Simulation summary

quartz (silica) (P3_221), F_O–Sn_Si pair by r2SCAN → transition level above valence band (+1/0) 2.87 eV
ZB gallium arsenide, Zn_Ga–V_Ga pair by r2SCAN (remark: Zn_Ga–v_Ga can rearrange into a lower defect; v_Ga can rearrange into a lower defect) → binding energy (positive if they attract) (Zn_Ga(-1) + v_Ga(-1) → Zn_Ga–v_Ga(-2)) -0.20 eV, binding energy (positive if they attract) (Zn_Ga(-1) + v_Ga(-2) → Zn_Ga–v_Ga(-3)) -0.36 eV, binding energy (positive if they attract) (Zn_Ga(-1) + v_Ga(-3) → Zn_Ga–v_Ga(-4)) -0.82 eV
orthorhombic WTi (Pmmn), (011) slab, terminated by half a plane of Ti, with WTi beneath by r2SCAN → outer atoms move out from slab middle (Ti) -0.20 Å
cubic La2SrO4 (Fd-3m), point defect V_O by r²SCAN with HSE06 band edges (remark: further charges may be stable) → emission width at 300 K (hole capture at charge +1) 0.52 eV
monoclinic Mg7Sr6H26 (C2/m), (010) slab, terminated by half a plane of Mg2H16, with Sr6Mg5H10 beneath by r2SCAN → surface energy 0.64 J/m2
BaO (barium oxide), oxygen diffusion via vacancies, rock-salt, +2 charge state by HSE06 (remark: not checked against measurements) → migration barrier (one hop, over the shortest distance, 3.92 Å) 0.89 eV
trigonal AlGeO3 (P-31m), (0001) slab, Ge-terminated, with 3 O beneath, from the bulk band edges by HSE06 → ionization energy 6.84 eV
monoclinic hafnium oxide (P2_1/c), V_O–V_O pair by HSE06 → transition level above valence band (-2/-3) 5.61 eV, transition level below conduction band (-2/-3) 0.08 eV